C2H2(a) → CHC(a) + H(a) on the W(110) facet by optB88-vdW//rev-vdW-DF2 (remark: not checked against measurements) → energy of reaction with all species adsorbed separately 0.02 eV
a-SiO2 (4.1 OH/nm²), inhibitor layer of dichlorodimethylsilane (bound by SiMe2Cl2 + H* → SiC2H6Cl* + HCl), supercell area 1.45 nm², surface density 0.7 molecules per nm² by r²SCAN+rVV10 (remark: one patch of a glass that a learned potential made; the slab has a lower form; this layer may not form) → highest occupied level of the slab relative to vacuum -7.83 eV, vacuum-referenced conduction band minimum (CBM) of the slab -1.67 eV
bond scission of adsorbed SiH2N(CH3)2 that gives N(CH3)2* and SiH2* on the Si-terminated (111) surface of CoSi2 by optB88-vdW//rev-vdW-DF2 (remark: the same calculation in rev-vdW-DF2 missed its lab check) → energy barrier for the surface reaction from the adsorbed initial state 0.73 eV
reaction star-C4* → CCC* + C* on Al/Sc-terminated Al3Sc(111), star-C4: three bare carbon atoms around a fourth by harmonic transition-state theory on RPBE//rev-vdW-DF2 → log10 k_fwd (s⁻¹) at 200 °C -6.9, log10 k_fwd (s⁻¹) at 300 °C -3.3, log10 k_fwd (s⁻¹) at 400 °C -0.8
HfO2 with the monoclinic P21/c structure and 6.25% cationic substitution by Ce, Hf30Ce2O64 SQS supercell, one configuration, matched to the polar phase's (001) plane at -2% biaxial strain, own lowest-energy orientation by r²SCAN+rVV10 → average dynamical charge of Ce, Born (transverse) 5.51 e, average dynamical charge of Hf, Born (transverse) 5.18 e, average dynamical charge of O, Born (transverse) -2.60 e
isolated neutral Rh–Rh atom pair, lowest unrestricted SCF solution located by scalar-relativistic Hartree-Fock (remark: unlike r2SCAN's) → net number of unpaired electrons at 1.1 Å 4, net number of unpaired electrons at 2 Å 0.00, net number of unpaired electrons at 2.2 Å 0.00
dissociation of gaseous WCl5(OH2) into WCl5 and H2O by B2GP-PLYP-D3(BJ)//ωB97X-D3(BJ) (remark: not checked against measurements) → bond dissociation energy D_0 0.62 eV
face-centered cubic Rh, beryllium on a lattice site (Be_{Rh}) by r2SCAN (remark: the same calculation in PBEsol missed its lab check) → principal value of the isotropic elastic dipole tensor, P (positive = expansive) -6.5 eV
clean Cu(111), reaction Ru(tmm)(CO)3 → Ru(CO)3* + tmm* (Ru(tmm)(CO)3 = tricarbonyl(trimethylenemethane)ruthenium) at a full inhibitor layer of aniline (bound by aniline → C6H6N* + ½ H2; 5.4 per nm²), less one molecule per cell,, lateral cell area: 1.48 nm² by r²SCAN+rVV10 (remark: not checked against measurements; the top may be a constrained point on the way into the layer) → apparent activation energy relative to the separated reactants 2.13 eV, activation energy from the adsorbed state 2.60 eV, ΔETS, inhibited minus uninhibited surface, each at its best site 2.66 eV
amorphous InGaZnO4 with 6.9 OH per nm², surface O atom (bonded to H and Ga, and to W of the adsorbate; donating an H bond to O; 1.4 Å below the adsorbate-free surface's top heavy atom) beside the adsorbed product of the step O-WF5* + H2O → O-WF4(OH)* + HF (earlier: WF6 binds at O-H and loses F as HF), coverage 0.86 per nm² by HSE06 ΔSCF on r²SCAN+rVV10 geometries (remark: its lab check passed, but had no case like this; one small patch, and a learned potential made the glass; the surface is metastable, as it has a lower form; the product may have lower forms) → O 1s BE (vs. E_vac of the adsorbate-free surface, one-point calibration to experiment) 537.10 eV, EB(O 1s) − EB(substrate O 1s) 2.57 eV
planar-constrained hexagonal h-ZnO with 33.3% of the cations replaced by Mg, zero stress, one Zn32Mg16O48 special quasirandom structure (SQS) by PBEsol (remark: not checked against measurements) → energy above the wurtzite phase 55.3 meV per formula unit
Ge(100)-(2×1), with one OH and one H on each dimer, and every OH on the same side of the row, reaction O-H* + AlCl3 → O-AlCl2* + HCl (first ligand exchange), 1.28 nm² cell by r²SCAN+rVV10 (remark: not checked against measurements) → E_ads of the unreacted molecule (negative = bound) -2.37 eV, ΔE_rxn from the separated reactants to the separated products -1.25 eV, E(adsorbed products) − E(separated reactants), before desorption -1.51 eV, energy of desorption of the gaseous product 0.26 eV
Pb in place of Hf at the 180° domain wall on (010) in polar orthorhombic (Pca21) Hf0.5Zr0.5O2, with the tetragonal pattern reversed and the polar layers in register, which is locally Pbca, cations ordered in planes that alternate along c, charge 0, defect at (0, 0, 0) of the non-polar parent's cell, one defect per 53 Å² of wall by PBEsol on r²SCAN+rVV10 geometries (remark: not checked against measurements) → binding energy of the defect to the domain wall, positive for attraction 0.015 eV, abs(E_domain 1 − E_domain 2) of the defect 0.000 eV
gaseous TiFCl3, name: trichlorofluorotitanium by ωB97M-V//ωB97X-D3(BJ) → ΔE_relax (cation, neutral geometry → cation geometry) -0.49 eV, energy of the relaxed anion relative to the anion at the neutral geometry -0.63 eV
gas-phase DEA reaction CrO2(NH2)2 + e⁻ → CrO(NH2)2⁻ + O by ωB97M-V//ωB97X-D3(BJ) (remark: not checked against measurements; unsure, as CCSD(T) disagrees; the double hybrid and the other functionals disagree; a structure keeps a stray imaginary mode) → thermochemical threshold at 0 K 2.86 eV
vapor-phase elimination of atomic H from GeH(SiH3) to give Ge(SiH3) by B2GP-PLYP-D3(BJ)//ωB97X-D3(BJ) (remark: not checked against measurements) → bond dissociation energy D_0 2.81 eV
clean (-111)-oriented monoclinic ZrO2 surface, F atom (bonded to Zr of the surface) of reacted HF (split into F (on Zr) and H (on O)), coverage 0.75 × 10¹⁴ cm⁻² by r²SCAN ΔSCF on r²SCAN+rVV10 geometries (remark: not checked against measurements; other products may be lower) → F 1s binding energy shift relative to F bonded to H in gas-phase HF -5.30 eV, initial-state contribution to the fluorine 1s chemical shift from fluorine bonded to hydrogen in HF vapour -1.37 eV, core-hole screening part of the F 1s CLS relative to F bonded to H in an isolated HF molecule -3.93 eV
Ta3N5 (space group Cmcm), interstitial Co by DD-RSH-CAM (remark: this charge state isn't settled) → closest cobalt–nitrogen distance, charge state +2 2.20 Å
fluorinated (-111) surface of monoclinic HfO2 with 18.3 F atoms per nm², C atom (bonded to 2 O and C) of intact adsorbed acetic acid, coverage 0.76 × 10¹⁴ cm⁻² by r²SCAN ΔSCF on r²SCAN+rVV10 geometries (remark: not checked against measurements; the surface is metastable, as it has a lower form; a bond of the surface opens; less sure, as electrons probably drifted into a level that the hole pulls down) → C 1s core-electron binding energy shift (ΔCEBE) relative to C bound to 2 O and C in an isolated AcOH molecule 1.11 eV, core-hole screening contribution to the C 1s binding energy shift with respect to C bound to 2 O and another C in gaseous AcOH -1.49 eV
rupture of the Si–N bond of Si(NH2)3-NHSiH3 (a molecular model of silicon nitride) by the HF2⁻ anion together with the NH4⁺ cation in water, associative mechanism, 3 additional explicit waters, preformed etchant complex at 1 mol/L by ωB97M-V/SMD//B3LYP-D4 (remark: this method missed its lab check) → Gibbs energy ΔG of the post-reactive complex relative to the reactants at infinite separation (25 °C) -59.8 kJ mol⁻¹
Ru(cyclo[CH2CHCHCHCHCH]) adspecies on the (10-15) surface of ruthenium by RPBE//rev-vdW-DF2 (remark: the same calculation in rev-vdW-DF2 missed its lab check) → formation energy (reference species: Ru(s), CH4(g), H2(g)) 6.17 eV
CaNi12B6 (space group #166), relaxed using the r2SCAN functional by LAK → ballistic conductance per unit area across the (0001) plane 0.542 ×10¹⁵ S/m², ballistic conductance per unit area across the (10-10) plane 0.526 ×10¹⁵ S/m², ballistic conductance per unit area across the (11-20) plane 0.512 ×10¹⁵ S/m², ballistic conductance per unit area across the (10-11) plane 0.527 ×10¹⁵ S/m²
Y3Al5O12 garnet, boron substituting for aluminum (B_{Al}), Wyckoff 24d, CN = 4 (O), d_avg = 1.77 Å by r2SCAN → net atomic charge of B from Bader analysis, defect charge state 0 2.41 e
amorphous Ga-Zn oxide (Ga:Zn = 1:1), O atom (bonded to 2 Ga and 1 Zn at 1.83 to 1.99 Å), defect-free, quenched sample 2 by LAK on r²SCAN geometries (remark: such values missed their lab check; a learned potential made the glass) → ¹⁷O quadrupole coupling C_Q (eQV_zz/h) -4.44 MHz